DFT results

Ti diffusion in bulk Al
functional: PBEsol
remark: the same calculation in r2SCAN missed its lab check
migration energy of the Ti–vacancy pair on Al sites: 1.58 eV

diamond(001)-2×1 with H on all other surface sites, reaction BH3(g) → BH2* + H* (dissociative adsorption) at the two atoms of one dimer (bare C and bare C), 1.01 nm² cell
functional: ωB97M-V//r2SCAN+rVV10
remark: not checked against measurements
E$_{ads}$ of the unreacted molecule (negative = bound): -0.11 eV
reaction energy ΔE, separated reactants → product: -3.85 eV

HfF$_{4}$(-111) facet, reaction Hf* + 4 F* + 3 HCl(g) → Hf vacancy + HfFCl3(g) + 3 HF(g) at a top Hf atom (originally bonded to 6 F), 1.78 nm² cell
functional: rev-vdW-DF2//r2SCAN+rVV10
remark: r2SCAN+rVV10 missed its lab check on which materials etch
overall energy of reaction per atom etched: 2.98 eV

TiAl$_{3}$ [I4/mmm, no. 139], D022 structure, in shear on (001) along [110], other stresses relaxed
functional: r2SCAN
elastic strain energy per atom at a shear strain of 1.4%: 1.0 meV per atom
elastic strain energy per atom at a shear strain of 3.5%: 6.3 meV per atom
elastic strain energy per atom at a shear strain of 7%: 24.9 meV per atom
elastic strain energy per atom at a shear strain of 10.5%: 55.1 meV per atom
elastic strain energy per atom at a shear strain of 14%: 95.1 meV per atom
elastic strain energy per atom at a shear strain of 17.5%: 143.0 meV per atom

transition state for the gas-phase protolysis reaction SiH$_{2}$I$_{2}$ + (CH$_{3}$)$_{3}$CNH$_{2}$ → SiHI$_{2}$NHC(CH$_{3}$)$_{3}$ + H$_{2}$, singlet path
functional: ωB97X-D3(BJ)
length of the forming H–H bond: 1.08 angstrom
H-H Mayer bond order (forming bond): 0.43

the reaction CH3CH2OH* → CH2CH2OH* + H* on Ir(111) precovered with 1.9 (MeCp) per nm², 1.61 nm² cell
functional: RPBE//rev-vdW-DF2
reverse activation energy relative to the separately adsorbed products: 0.96 eV

protolytic elimination of CH$_{4}$ from Al(CH$_{3}$)$_{2}$Cl + PH$_{3}$ to form Al(CH$_{3}$)(PH$_{2}$)Cl in the gas phase
functional: ωB97M-V//ωB97X-D3(BJ)
ratio of the Eckart tunneling-corrected to the uncorrected rate constant for the highest TS at 100 °C: 3.9
ratio of the Eckart tunneling-corrected to the uncorrected rate constant for the highest TS at 200 °C: 2.2
ratio of the Eckart tunneling-corrected to the uncorrected rate constant for the highest TS at 300 °C: 1.7
ratio of the Eckart tunneling-corrected to the uncorrected rate constant for the highest TS at 400 °C: 1.4

Ru at the Σ9 symmetric tilt GB in fcc Rh with boundary plane (114) and tilt axis [1-10], substituting for Rh, 3.26 solute atoms per nm²
functional: LAK + Landauer transport
remark: the same calculation in r2SCAN missed its lab check on pure metals' clean boundaries; may not be converged
excess specific resistance relative to the clean boundary: 0.032 fΩ m²
RA: 0.431 fΩ m²
1 − T̄ (T̄ = mean electron transmission probability): 50.8 %
Landauer–Büttiker conductance per unit area: 1.177 ×10¹⁵ S/m²

Ta$_{5}$N$_{6}$ [P6$_{3}$/mcm, no. 193], diffusion of interstitial F, in the fastest direction, along [001], under 1 bar of F2, as if the solution stayed dilute and no compound formed
functional: RPBE + harmonic transition-state theory on rescaled r2SCAN geometries and vibrations
remark: not checked against measurements; the real crystal is probably full of vacancies, unlike this ideal one; one saddle of the network is mostly a move of host atoms, with an assumed prefactor
log₁₀ of the permeability Φ (atoms m⁻¹ s⁻¹) at 100 °C: -19.1
log₁₀ of the permeability Φ (atoms m⁻¹ s⁻¹) at 400 °C: -2.8
log₁₀ of the permeability Φ (atoms m⁻¹ s⁻¹) at 800 °C: 4.8

reaction Ni(CH2CHCH2)2(g) + 3 Al(CH3)3(g) → NiAl(s) + 2 Al(CH2CHCH2)(CH3)2(g) + 5/4 C2H4(g) + 5/2 CH4(g)
functional: rev-vdW-DF2
remark: this method missed its lab check, putting depositions too far uphill
electronic energy of reaction: -2.50 eV
free energy of reaction, ΔG$_{r}$, at 200 °C and a partial pressure of 1 bar for each gas: -3.05 eV
free energy of reaction, ΔG$_{r}$, at 300 °C and a partial pressure of 1 bar for each gas: -3.18 eV
free energy of reaction, ΔG$_{r}$, at 400 °C and a partial pressure of 1 bar for each gas: -3.31 eV

elementary step HCOOH* ⟶ CHOH* + O* on a Ru(10-15) surface precovered with trimethylenemethane, C(CH2)3, at 2.2 nm⁻², 1.35 nm² cell, tmm: trimethylenemethane
functional: optB88-vdW//rev-vdW-DF2
remark: not checked against measurements; the layer rearranges into a lower form than its reference; an adsorbed state may be short-lived; the layer has a lower arrangement that the search missed; the search may have missed a lower arrangement of the layer
energy of reaction with all species adsorbed separately: -0.67 eV

amorphous Ga-Zn oxide (Ga:Zn = 1:5), Ga atom (bonded to 4 O; 3.43 Å from the defect) (the higher in shift of 2 such) at interstitial H (charge -1; as a hydroxyl; nearest metals Ga at 2.3 Å, Zn at 2.6 Å, Zn at 2.7 Å, Ga at 2.7 Å and Ga at 3.4 Å)
functional: r2SCAN
remark: not checked against measurements; a learned potential made the glass; metals trap two of the electrons, and in HSE06 such forms are almost never as stable as charge +1; without the cell's charged background, about 0.2 eV higher per unit of positive charge; with the core hole its sign may differ
initial-state gallium 1s core-electron binding energy minus its mean value in the film without defects: -0.01 eV
initial-state Ga 1s core-level shift (CLS) from the same atom's binding energy in the pristine structure: 0.10 eV

Cl(ads) on NbSi$_{2}$(10-12) (Si termination, O precoverage 13.7 nm⁻²), 1.53 nm² cell
functional: rev-vdW-DF2
remark: this method missed its lab check on clean surfaces; the surface itself rearranges; the layer rearranges into a lower form than its reference; the layer has a lower arrangement that the search missed; may include a further rebuilding of the surface
E$_{ad}$ (negative = bound): -4.36 eV

dissociation of adsorbed Si$_{2}$Cl$_{6}$ into adsorbed SiCl$_{2}$SiCl$_{3}$ and Cl on Co/Si-terminated CoSi(100) with 20.5 preadsorbed Co atoms per nm², 1.17 nm² cell
functional: harmonic transition-state theory on RPBE//rev-vdW-DF2
remark: it may split as it lands; may be too fast, as any rise to the separated fragments isn't counted; further bonds break past the saddle; the reactant is unbound in this method, so this means little
log10 k$_{fwd}$ (s⁻¹) at 200 °C: 9.4
log10 k$_{fwd}$ (s⁻¹) at 300 °C: 9.9
log10 k$_{fwd}$ (s⁻¹) at 400 °C: 10.3

initially adsorbate-free TiN(100) slab with Cl added at an areal density of 8.4 nm⁻², recoil ejection of TiCl from the surface, kick along the outward normal to the group TiCl as a whole, which has 5 Ti-N bonds to the surface and whose Ti lies 2.21 Å below the highest atom, 0.71 nm² cell at 0 K, one trajectory after a recoil of 10.87 eV
functional: r2SCAN molecular dynamics
potential energy gain after 89.16 fs: 4.07 eV
potential energy gain after 105.13 fs: 4.55 eV
potential energy gain after 121.13 fs: 5.56 eV
potential energy gain after 140.78 fs: 7.16 eV
potential energy gain after 166.04 fs: 7.93 eV
potential energy gain after 194.11 fs: 8.15 eV

Si$_{0.5}$Ge$_{0.5}$(100) with Si–OH and Ge–H on every dimer, alternating sides along the dimer row, F atom (in F4S, which has no bond to the surface; bonded to S; one of 2 alike) of reacted SF6 (split into F4S (with no bond to the surface) and 2 × F (on Si)), coverage 0.82 per nm²
functional: r2SCAN on r2SCAN+rVV10 geometries
remark: one random arrangement of the alloy; other products may be lower
atoms-in-molecules (AIM) charge on F in the ground state: -0.67 e